DFT (r2SCAN) gives intermetallic CaMgAu<sub>5</sub> (I-4m2, #119) (remark: metallic, and in good metals electrons carry most of the heat) an electronic thermal conductivity by Wiedemann Franz at 300 K of 43 W/(m K), a bulk over shear modulus of 4.14, a longitudinal sound speed of 3.25 km/s, a transverse sound speed of 1.39 km/s, a mean sound speed of 1.57 km/s, a Debye temperature of 174 K and a minimum lattice thermal conductivity of 0.46 W/(m K).

DFT (r2SCAN) gives intermetallic Mg<sub>6</sub>InSn (P-6m2, #187) (remark: metallic, and in good metals electrons carry most of the heat) an electronic thermal conductivity by Wiedemann Franz at 300 K of 51 W/(m K), a bulk over shear modulus of 2.71, a longitudinal sound speed of 4.40 km/s, a transverse sound speed of 2.19 km/s, a mean sound speed of 2.46 km/s, a Debye temperature of 260 K and a minimum lattice thermal conductivity of 0.62 W/(m K).

DFT (r2SCAN) gives LaRh2P2 (P4/nmm) (remark: metallic, and in good metals electrons carry most of the heat) an electronic thermal conductivity by Wiedemann Franz at 300 K of 13 W/(m K), a bulk over shear modulus of 2.22, a longitudinal sound speed of 5.70 km/s, a transverse sound speed of 3.02 km/s, a mean sound speed of 3.38 km/s, a Debye temperature of 391 K and a minimum lattice thermal conductivity of 0.99 W/(m K).

DFT (r2SCAN) predicts that intermetallic MgTaPd<sub>6</sub> (P4/mmm, #123) (remark: metallic, and in good metals electrons carry most of the heat) has an electronic thermal conductivity by Wiedemann Franz at 300 K of 53 W/(m K), a bulk over shear modulus of 2.20, a longitudinal sound speed of 5.00 km/s, a transverse sound speed of 2.66 km/s, a mean sound speed of 2.97 km/s, a Debye temperature of 358 K and a minimum lattice thermal conductivity of 0.94 W/(m K).